Computed values

Mg6GaSb (Pmm2), neutral Mg-on-Sb antisite, 32-atom cell
functional: DFT-PBEsol
density of states within about 0.4 eV of the Fermi level: 0.451 states/eV per atom

PdPtSe2S2 (P-1)
functional: TPSS
remark: doubtful: it includes the strain energy of another functional's geometry
energy of mixing from PdSeS and PtSeS in the P21/c structure: 0.353 meV/atom

SnPb5S4Se2 (Cmmm)
functional: r2SCAN+rVV10
formation energy: -0.7 eV per atom

ordered Ge0.5Si0.5O2 (010) surface (Cmmm), 9.2 Å thick
functional: DFT-PBEsol
ionization potential: 7.6 eV

Nb4N5 (I4/m)
functional: DFT-PBE
formation energy: -1.1 eV per atom

As2Se3, neutral As vacancy in a sheet, 30-atom cell
functional: DFT-PBEsol
height between the outermost atoms: 3.322 Å
mean outward shift of the defect site's first shell of neighbours: -0.234 Å
largest shift of a host atom: 0.925 Å

yttrium chromite (Pnma)
functional: DFT-PBEsol
remark: not the ground state
volume: 11 Å³ per atom

ordered Mg0.4Zn0.6S (11-20) surface (R3m), 3.9 Å thick
functional: DFT-r2SCAN
electron affinity: 3.0 eV

ordered In0.5Ga0.5Se (R3m), two-dimensional crystal, 4 layers thick
functional: PBEsol+D3(BJ)
remark: doubtful
electron affinity: 5.1 eV

CdIn (Cmmm)
functional: DFT-PBEsol
density of states at the Fermi level: 0.430 states/eV per atom

chalcopyrite copper indium telluride (110) surface, 4.4 Å thick
functional: DFT-PBEsol
electron affinity: 3.9 eV

ScInO3 (R3c)
functional: DFT-PBEsol
lattice constant a: 5.410 Å
lattice constant c: 14.44 Å
density: 5.657 g/cm³
mean distance to the nearest neighbour: 2.074 Å
mean distance from In to its 6 nearest neighbours: 2.199 Å